1. gas-phase reaction Mg(NMe2)2 + NH3 → Mg(NH2)(NMe2) + HNMe2: PBE0-D3(BJ) magnitude of the transition state's imaginary frequency 1177 cm-1, N-H distance in the transition state (breaking bond) 1.268 Å, Mg-N distance in the transition state (breaking bond) 2.056 Å, N-H distance in the transition state (forming bond) 1.367 Å, Mg-N distance in the transition state (forming bond) 2.064 Å
2. gas-phase reaction Mo(O)Et4 → Mo(O)HEt3 + C2H4: ωB97M-V magnitude of the transition state's imaginary frequency 453 cm-1, C-H distance in the transition state (breaking bond) 1.709 Å, Mo-C distance in the transition state (breaking bond) 2.550 Å, Mo-H distance in the transition state (forming bond) 1.721 Å